Computed values

Task: estimate the GGA-PBE result for rhombohedral ZrV2Cu9 (space group R-3m).
Answer: ΔHf 0.1 eV per atom

Task: estimate the r²SCAN result for InAl2PAs2 (space group I-4m2) (at 2 GPa).
Answer: volume 23 A^3/atom

Q: What does r2SCAN0 give for cubic CTiO4 (space group F-43m)?
A: The computed Eg (direct) is 6.604 eV.

Task: estimate the WC result for antiperovskite MnFe3N (-3% [110] uniaxial strain, lateral dimensions fixed).
Answer: density of electronic states g(E) within roughly 0.2 eV on either side of the Fermi level 1.200 states/eV per atom, spin polarization ratio near the Fermi energy 64.52 % and maximum local spin moment 3.270 μB

Task: estimate the revPBE result for tetragonal WO3 (space group P-421m).
Answer: computed band gap 1.0 eV
When WO3 (P21/c) is measured, the band gap is 2.8 eV (approximate).

Task: estimate the GGA-PBEsol result for Ga3AsSb2 (space group I-4m2) (-3% biaxial strain in the (001) plane).
Answer: computed band gap 0.0 eV

Task: estimate the CHGNet 0.3.0 (machine-learned potential) result for trigonal PbMgSeTe (space group P3m1) (1.5 GPa).
Answer: volume 33 A^3/atom

Q: What does SevenNet-l3i5 (machine-learned potential) give for monoclinic TaNS (space group C2/m) (remark: doubtful: it relaxed to a cell whose proportions differ from the given one's by over 8%)?
A: The bulk modulus K is 21 GPa.

Q: What does r2SCAN+rVV10 give for hexagonal NbW2MoSe8 (space group P-6m2)?
A: The ΔHf is -0.7 eV per atom.

Q: What does GGA-PBEsol give for rhombohedral MnSnSe3 (space group R3) (+2% [0001] uniaxial strain, lateral dimensions fixed)?
A: The computed band gap is 0.0 eV.

Q: What does PBE+U give for hexagonal Gd3ZnGaS7 (space group P63)?
A: The ΔHf is -1.8 eV per atom.

Q: What does MS2 give for orthorhombic Ge7Si (space group Cmm2)?
A: The volume is 23 A^3/atom.

Q: What does GGA-PBE give for VWO5 (space group Pmn21)?
A: The net magnetization is 0.1 μB/atom.

Task: estimate the rVV10 result for rhombohedral AuInSeTe (space group R3m).
Answer: density of electronic states g(E) within roughly 0.2 eV on either side of the Fermi level 0.259 states/eV per atom and mean Fermi velocity ⟨vF⟩ 4.275 10⁵ m/s

Q: What does GGA-PBEsol give for orthorhombic BaSnO3 (space group Imma) ([001] axis strained uniaxially by -1.6%)?
A: The lattice constant a is 5.859 Å, the b is 8.284 Å, the lattice parameter c is 5.758 Å, the mass density is 7.226 g cm⁻³, the avg. NN distance rNN is 2.222 Å and the shortest bond length from Sn to its first coordination sphere is 2.054 Å.
In experiments on unstrained BaSnO3 (cubic, Pm-3m), the density is 7.24 g/cm³ (298 K).

Q: What does MACE-MPA-0 (machine-learned potential) give for rhombohedral La2Au4AgAl (space group R-3m)?
A: The ΔHf is -0.6 eV per atom.

Task: estimate the optB88-vdW result for orthorhombic SnSi2Ge3 (space group C222) (remark: doubtful: it includes the strain energy of another functional's geometry).
Answer: ΔHf 0.1 eV per atom

Task: estimate the HSE result for rhombohedral SnSi6C7 (space group R3m).
Answer: computed band gap 1.6 eV

Q: What does PET-OMat-S (machine-learned potential) give for NaCl-type LaSb (-2% (001) biaxial strain)?
A: The strain energy is 12.39 meV per atom and the average of the two in-plane principal stresses (tension taken as positive) is -3.006 GPa.

Task: estimate the GGA-PBE result for orthorhombic TiO2 (space group Pnma) (+1.5% (001) biaxial strain).
Answer: strain energy 0.570 meV per atom and average of the two in-plane principal stresses (tension taken as positive) 0.570 GPa

Q: What does GGA-PBE give for trigonal Ta2HfNbCo6Ge2 (space group P3m1)?
A: The computed band gap is 0.0 eV.

Task: estimate the PBEsol0 result for trigonal Ge5Si3 (space group P3m1) ([11-20] axis strained uniaxially by -0.8%).
Answer: computed band gap 1.3 eV

Task: estimate the GGA-PBEsol result for hexagonal CuSn (space group P6/mmm).
Answer: density of electronic states g(E) within roughly 0.2 eV on either side of the Fermi level 0.397 states/eV per atom

Q: What does MS2 give for a nanosheet of NiO?
A: The WF is 4.8 eV.